Calculated properties

Formula  Symmetry  Case  Method  Remark  Overall energy of reaction per atom etched [eV]
HfO2(-111) (monoclinic, chlorinated surface, 9.2 Cl/nm²)  -  reaction Hf* + 4 Cl* + 2 HCOOH(g) → Hf vacancy + HfCl2(HCOO)2(g) + 2 HCl(g) at a top Hf atom (originally bonded to 4 O and 3 Cl), 1.31 nm² surface cell  r2SCAN+rVV10  this method missed its lab check on which materials etch; includes the strain of a crowded layer; may include a rearrangement of the surface  1.50
periodic bulk crystal of HfF4  C2/c  etch reaction HfF4(s) + 4 CH3OH(g) → Hf(OCH3)4(g) + 4 HF(g)  ωB97M-V//r2SCAN+rVV10  only r2SCAN+rVV10 has a lab check's verdict  4.55
amorphous HfF4  -  reaction Hf* + 4 F* + 4 Sn(acac)2(g) → Hf vacancy + Hf(acac)4(g) + 4 SnF(acac)(g) at a top Hf atom (originally bonded to 6 F), 1.39 nm² cell  HSE06-D3(BJ)//r2SCAN+rVV10  r2SCAN+rVV10 missed its lab check on which materials etch; one site of one small amorphous model  1.87
NiCl2(10-14)  -  reaction Ni* + 2 Cl* + 2 CH3SH(g) → Ni vacancy + Ni(SCH3)2(g) + 2 HCl(g) at a top Ni atom (originally bonded to 5 Cl), 1.44 nm² cell  rev-vdW-DF2//r2SCAN+rVV10  r2SCAN+rVV10 missed its lab check on which materials etch; another spin state is close in energy; its electronic state is in doubt  3.39
periodic bulk crystal of GaF3  R-3c  etch reaction GaF3(s) + 2 CH3OH(g) → GaF(OCH3)2(g) + 2 HF(g)  HSE06-D3(BJ)//r2SCAN+rVV10  only r2SCAN+rVV10 has a lab check's verdict  2.99
α-AlF3(01-12) carrying one AlF3 adspecies  -  reaction Al* + 3 F* + 2 CH4(g) → AlF(CH3)2(g) + 2 HF(g) at the added Al atom (originally bonded to 5 F), 1.92 nm² surface cell  r2SCAN+rVV10  this method missed its lab check on which materials etch  7.31
(0001) LaF3 surface  -  reaction La* + 3 F* + 2 PMe3(g) → La vacancy + LaF3(PMe3)2(g) at a top La atom (originally bonded to 9 F), 1.33 nm² surface cell  ωB97M-V//r2SCAN+rVV10  not checked against measurements  4.93
periodic bulk crystal of LaCl3  P63/m  etch reaction LaCl3(s) + Hacac(g) → LaCl2(acac)(g) + HCl(g)  RPBE//r2SCAN+rVV10  only r2SCAN+rVV10 has a lab check's verdict  1.04